When Cd4TeSe2S (Cm) is calculated with HSE06, the me* is 0.12 m0.